Calculated properties

dried amorphous SiO2, with strained, exposed Si and 1.4 free OH per nm², O atom (in CH3O; bonded to C, and to Si of the surface; accepting an H bond from O) of reacted Hf(OMe)4 (split into C3H9HfO3 (on O and Si) and CH3O (on Si)), coverage 0.69 per nm² | r²SCAN ΔSCF on r²SCAN+rVV10 geometries (remark: its lab check passed, but had no case like this; one small patch, and a learned potential made the glass; the surface is metastable, as it has a lower form; other products may be lower) | core-level O 1s binding energy (from the vacuum level of the adsorbate-free surface, calibrated to one measured line) 537.99 eV | core-level O 1s binding-energy shift (relative to the substrate's own line) -0.18 eV | initial-state part of the O 1s shift (relative to the substrate's own line) -0.24 eV | final-state (screening) part of the O 1s shift (relative to the substrate's own line) 0.06 eV